{"formula": "Sc,Nb-codoped polar orthorhombic ZrO2 (Pca2₁) with 12.5% Sc and 12.5% Nb on the cation sites", "case": "no applied stress, one SQS realization with cell contents Zr24Sc4Nb4O64", "xc": "r²SCAN", "remark": "not checked against measurements", "ε∞ (mean)": 5.18}
{"formula": "elementary step TaI5* + SiH3* → TaI4* + SiH3I* on Si-terminated TaSi2(10-12)", "xc": "RPBE//rev-vdW-DF2", "remark": "close to its periodic image, so may depend on the cell's size; the barrier may be far too high, as the path may not begin at the reactant's lowest pose; further bonds break past the saddle", "E_act vs. separately adsorbed reactants [eV]": 1.33}